Simulation summary

Calculations on Ca₂AuGa in Fm3̄m, no. 225 with PBEsol+D3 yield a density of states within about 0.2 eV of the Fermi level of 0.523 states/eV per atom and a mean Fermi velocity of 7.909 10⁵ m/s.
With PBEsol+SOC, we obtain for SbCoF6 in R-3 a density of states within about 0.2 eV of the Fermi level of 0.916 states/eV per atom, a largest spin moment on one atom of 2.569 μB and a largest orbital moment on one atom, in size of 0.342 μB.
With r2SCAN+SOC, we obtain for BaPt2As in I-42d (remark: doubtful) a density of states within about 0.2 eV of the Fermi level of 0.310 states/eV per atom.
With r2SCAN+SOC, we obtain for IrAl in Pm, no. 6 a density of states within about 0.2 eV of the Fermi level of 0.372 states/eV per atom.
With LDA+SOC, we obtain for NiAu in P4/nmm, no. 129 (at a pressure of 2 GPa) a density of states within about 0.2 eV of the Fermi level of 1.173 states/eV per atom, a largest spin moment on one atom of 0.433 μB and a largest orbital moment on one atom, in size of 0.049 μB.
With HISS, we obtain for MgIr₂Sn₂ in P3̄m1, no. 164 a density of states within about 0.2 eV of the Fermi level of 0.301 states/eV per atom.
Calculations on AlB2-type ScB₂ (+1.5% [0001] uniaxial strain) with rVV10 yield a density of states within about 0.2 eV of the Fermi level of 0.323 states/eV per atom, a mean Fermi velocity of 5.833 10⁵ m/s, an energy relative to the unstrained cell of 2.423 meV/atom and a uniaxial stress, positive in tension of 5.117 GPa.
With DFT-r2SCAN, we obtain for SrSi₂ in R3̄m, no. 166 a density of states within about 0.2 eV of the Fermi level of 0.159 states/eV per atom, a Drude plasma energy (mean over directions) of 2.567 eV, a Drude plasma energy (in the basal plane) of 2.727 eV, a resistivity times mean free path, ρλ (mean over directions) of 47.47 10⁻¹⁶ Ω m², a resistivity times mean free path, ρλ (in the basal plane) of 40.23 10⁻¹⁶ Ω m² and a resistivity times mean free path, ρλ (along c) of 74.18 10⁻¹⁶ Ω m².
With DFT-PBEsol, we obtain for Fe₅Ga in Cmmm, no. 65 (biaxial ε∥ = -0.8%, (001) plane) a density of states within about 0.2 eV of the Fermi level of 0.855 states/eV per atom, a spin polarisation near the Fermi level of -8.62 %, a largest spin moment on one atom of 2.303 μB, an energy relative to the unstrained cell of 0.609 meV/atom and a mean in-plane stress, positive in tension of -1.213 GPa.
Calculations on Nb₂CrZn in P4/mmm, no. 123 with r2SCAN+rVV10 yield a density of states within about 0.2 eV of the Fermi level of 0.436 states/eV per atom.
With BEEF-vdW, we obtain for Nb₃Al₅ in Cmmm, no. 65 a density of states within about 0.2 eV of the Fermi level of 0.490 states/eV per atom.
Calculations on Ca2Au2CoNiP4 in C222 with r2SCAN+rVV10 yield a density of states within about 0.2 eV of the Fermi level of 0.292 states/eV per atom, a spin polarisation near the Fermi level of -24.87 % and a largest spin moment on one atom of 1.523 μB.